Calculated properties

According to RPBE ΔSCF on r2SCAN+rVV10 geometries, a surface Ru atom (bonded to 6 Al and 4 Ru, and to Cl and Nb of the adsorbate; 0.2 Å above the adsorbate-free surface's top heavy atom) beside reacted NbCl5 (split into Cl3Nb (on Al and Ru) and 2 × Cl (on Al and Ru)) on bare RuAl(110) (coverage 1.00 per nm²) (remark: its lab check passed, but had no case like this; other products may be lower) has a core-level Ru 3d5/2 binding-energy shift (relative to the substrate's own line) of 0.33 eV.

At the RPBE ΔSCF on r2SCAN+rVV10 geometries level, a Ru atom (in C10H9Ru; bonded to 10 C) of reacted RuCp2 (split into C10H9Ru (on Co) and H (on Co)) on bare Co(0001) surface (adsorption density 1.19 nm⁻²) (remark: not checked against measurements; other products may be lower; less sure for a transition metal in a compound) shows a core-level Ru 3d5/2 binding-energy shift (relative to Ru bonded to 10 C in gaseous RuCp2, after adding the adsorbate-free surface's work function) of -0.44 eV.